monoclinic HfO<sub>2</sub>, complex formed by carbon substituting for oxygen and yttrium substituting for hafnium, charge +2, spin 1/2, on the O site with 3 Hf at a mean 2.08 Å, about C1 symmetry, nucleus: Hf with 6 O at 2.06 to 2.22 Å and 1 C at 2.30 Å, 2.3 Å from the atom with the most spin by r2SCAN on HSE06 geometries (remark: the isotropic part lacks core polarization) -> isotropic hyperfine coupling constant of ¹⁷⁷Hf 36.9 MHz, dipolar ¹⁷⁷Hf hyperfine coupling constant T (A∥ = a<sub>iso</sub> + 2T) 11.1 MHz
Cu_3 cluster on the clean IrO<sub>2</sub>(110) surface, unreacted on the surface by PBEsol (remark: the same calculation in r2SCAN+rVV10 missed its lab check; may include a change of the surface itself; the thin slab distorts) -> E(heaped or upright) − E(flat-lying) 0.70 eV